- an O vacancy with added NH near the interface of amorphous Al2O3 on amorphous InGaZnO4, 5.1 Å into the amorphous Al2O3 from interface 1: TASK (remark: one site in one model; shallow levels aren't counted) stable charge across the gap of amorphous InGaZnO4 0.00 e